Q: What does HSE give for Zr10Ga6N (space group P-31m)?
A: The near-Fermi-level density of states (DOS, window half-width ≈ 0.4 eV) is 0.597 states/eV per atom.

Q: What does r²SCAN-L give for a neutral Nb vacancy in Hf3NbCN2 (space group Imm2) (35-atom cell)?
A: The near-Fermi-level density of states (DOS, window half-width ≈ 0.4 eV) is 0.469 states/eV per atom.